Crystal; Space group; System; Theory; BEEF-vdW energy relative to the lower-energy structure reported in its trial [meV atom⁻¹]
PtSr2; Pnma; compare: structure; BEEF-vdW against the same structure relaxed again; 15